At the rev-vdW-DF2 level, the sublimation Ti2(C5Me5)2F6(s) → Ti2(C5Me5)2F6(g) (molecular solid crystallizing in P21/c, primitive cell containing 6 formula units) (remark: this method missed its lab check on differences between like compounds; this functional's sublimation energies depend on the pseudopotentials) shows a static sublimation energy (no vibrations) of 146.4 kJ/mol, a sublimation enthalpy at 298 K (estimated as the static energy minus 2RT) of 141.4 kJ/mol, an energy to separate the crystal into unrelaxed molecules of 152.1 kJ/mol and an energy change of a free molecule on relaxing from its shape in the crystal of -5.7 kJ/mol. At the r2SCAN-D4//rev-vdW-DF2 level, solid Zr(C5Me5)2H2 (molecular crystal, space group P21212, 8 formula units per primitive cell) (remark: the same calculation in rev-vdW-DF2 missed its lab check on differences between like compounds) shows a static sublimation energy (no vibrations) of 106.3 kJ/mol, a sublimation enthalpy at 298 K (estimated as the static energy minus 2RT) of 101.3 kJ/mol and a D4 dispersion part of the static sublimation energy of 71.6 kJ/mol. At the r2SCAN+rVV10//rev-vdW-DF2 level, solid Dy(C5Me5)2(allyl) (molecular crystal, space group I-4, 4 formula units per primitive cell) (remark: the same calculation in rev-vdW-DF2 missed its lab check on differences between like compounds) shows a static sublimation energy (no vibrations) of 134.6 kJ/mol and a sublimation enthalpy at 298 K (estimated as the static energy minus 2RT) of 129.7 kJ/mol. At the r2SCAN-D4//rev-vdW-DF2 level, solid Zr(C5H9N2)4 (C5H9N2 has SMILES CC(=N)C=C(C)[NH-]) (molecular solid crystallizing in P21/c, primitive cell containing 8 formula units) (remark: the same calculation in rev-vdW-DF2 missed its lab check on differences between like compounds) shows a static sublimation energy (no vibrations) of 155.1 kJ/mol, a sublimation enthalpy at 298 K (estimated as the static energy minus 2RT) of 150.1 kJ/mol and a D4 dispersion part of the static sublimation energy of 101.9 kJ/mol. According to rev-vdW-DF2, solid Ti(C11H19N2)3(C4H6N3) (C11H19N2 has SMILES CC(C)(C)c1cc(C(C)(C)C)[n-]n1, C4H6N3 has SMILES Cc1n[n-]c(C)n1) (molecular crystal, P21/c, Z = 4 (primitive cell), ordered model of the disordered structure) (remark: this method missed its lab check on differences between like compounds; this functional's sublimation energies depend on the pseudopotentials) has a static sublimation energy (no vibrations) of 188.1 kJ/mol, a sublimation enthalpy at 298 K (estimated as the static energy minus 2RT) of 183.2 kJ/mol, an energy to separate the crystal into unrelaxed molecules of 206.0 kJ/mol and an energy change of a free molecule on relaxing from its shape in the crystal of -17.9 kJ/mol. At the PBE0-D4//rev-vdW-DF2 level, solid Fe(C11H16BO2)(C5H5) (C11H16BO2 has SMILES CC1(C)OB([c-]2cccc2)OC1(C)C) (molecular solid crystallizing in P21/c, primitive cell containing 4 formula units) (remark: the same calculation in rev-vdW-DF2 missed its lab check on differences between like compounds) shows a static sublimation energy (no vibrations) of 106.5 kJ/mol, a sublimation enthalpy at 298 K (estimated as the static energy minus 2RT) of 101.6 kJ/mol and a D4 dispersion part of the static sublimation energy of 115.0 kJ/mol. At the r2SCAN+rVV10//rev-vdW-DF2 level, the sublimation 1/2 Mg2(C9H21Si2)4(s) → MgC18H42Si4(g) (C9H21Si2 has SMILES C[Si](C)(C)C=C[CH-][Si](C)(C)C) (crystal type: molecular, space group: P21, formula units per primitive cell: 2) (remark: the same calculation in rev-vdW-DF2 missed its lab check on differences between like compounds) shows a static sublimation energy (no vibrations) of 154.7 kJ/mol and a sublimation enthalpy at 298 K (estimated as the static energy minus 2RT) of 149.8 kJ/mol. At the PBE0-D4//rev-vdW-DF2 level, solid Ga(C19H36N3)Cl2 (C19H36N3 has SMILES CC(C)N(C(=NC1CCCCC1)[N-]C1CCCCC1)C(C)C) (hypothetical molecular crystal, C2/c, primitive cell containing 2 f.u., structure prototype: the Al analog) (remark: the same calculation in rev-vdW-DF2 missed its lab check on differences between like compounds) shows a static sublimation energy (no vibrations) of 138.3 kJ/mol, a sublimation enthalpy at 298 K (estimated as the static energy minus 2RT) of 133.3 kJ/mol and a D4 dispersion part of the static sublimation energy of 136.5 kJ/mol. According to PBE0-D4//rev-vdW-DF2, the phase change CdBr2 (solid) → CdBr2 (gas) (layered structure, space group R-3m, 1 formula unit per primitive cell) (remark: the same calculation in rev-vdW-DF2 missed its lab check on differences between like compounds; the volume may be wrong, to judge by measurements) has a static sublimation energy (no vibrations) of 171.2 kJ/mol, a sublimation enthalpy at 298 K of 167.7 kJ/mol and a D4 dispersion part of the static sublimation energy of 70.0 kJ/mol. According to PBE0-D4//rev-vdW-DF2, solid Os(C9H5F3N3)2(CO)2 (C9H5F3N3 has SMILES FC(F)(F)c1cc(-c2ccccn2)[n-]n1) (molecular crystal, P2/c, Z = 4 (primitive cell), ordered model of the disordered structure) (remark: the same calculation in rev-vdW-DF2 missed its lab check on differences between like compounds) has a static sublimation energy (no vibrations) of 157.9 kJ/mol, a sublimation enthalpy at 298 K of 153.1 kJ/mol and a D4 dispersion part of the static sublimation energy of 153.6 kJ/mol. According to r2SCAN+rVV10//rev-vdW-DF2, solid Cu(tmeda)(C6F12O3) (C6F12O3 has SMILES [O-]C(OC([O-])(C(F)(F)F)C(F)(F)F)(C(F)(F)F)C(F)(F)F) (crystal type: molecular, space group: P1, formula units per primitive cell: 2) (remark: the same calculation in rev-vdW-DF2 missed its lab check on differences between like compounds) has a static sublimation energy (no vibrations) of 164.8 kJ/mol and a sublimation enthalpy at 298 K (estimated as the static energy minus 2RT) of 159.8 kJ/mol. At the r2SCAN+rVV10//rev-vdW-DF2 level, solid Tl(diglyme)(hfac) (molecular crystal in the Pnma structure, primitive cell containing 4 formula units) (remark: the same calculation in rev-vdW-DF2 missed its lab check on differences between like compounds) shows a static sublimation energy (no vibrations) of 140.3 kJ/mol and a sublimation enthalpy at 298 K of 135.7 kJ/mol. According to r2SCAN-D4//rev-vdW-DF2, the sublimation 1/2 In2(C7H16NO)2(tBu)4(s) → InC15H34NO(g) (C7H16NO has SMILES CC(C)(C)NCCC[O-]) (molecular crystal, C2/c, Z = 4 per primitive cell, hypothetical packing taken from the Ga analogue, ordered model of a disordered structure) (remark: the same calculation in rev-vdW-DF2 missed its lab check on differences between like compounds) has a static sublimation energy (no vibrations) of 122.2 kJ/mol and a sublimation enthalpy at 298 K (estimated as the static energy minus 2RT) of 117.2 kJ/mol. According to r2SCAN-D4//rev-vdW-DF2, solid Co(C7H9N)2(hfac)2 (C7H9N has SMILES CCc1ccncc1) (molecular crystal, space group P21/c, 2 formula units per primitive cell, an ordered model of a disordered crystal) (remark: the same calculation in rev-vdW-DF2 missed its lab check on differences between like compounds) has a static sublimation energy (no vibrations) of 157.9 kJ/mol, a sublimation enthalpy at 298 K (estimated as the static energy minus 2RT) of 153.0 kJ/mol and a D4 dispersion part of the static sublimation energy of 100.4 kJ/mol. According to r2SCAN-D4//rev-vdW-DF2, solid C12H28GeN2S2Se (SMILES CN(C)CC(C)(C)[S][Ge]1([Se-])[S]C(C)(C)C[N+]1(C)C) (molecular solid crystallizing in P21/c, primitive cell containing 4 formula units) (remark: the same calculation in rev-vdW-DF2 missed its lab check on differences between like compounds) has a static sublimation energy (no vibrations) of 127.1 kJ/mol, a sublimation enthalpy at 298 K (estimated as the static energy minus 2RT) of 122.1 kJ/mol and a D4 dispersion part of the static sublimation energy of 75.6 kJ/mol.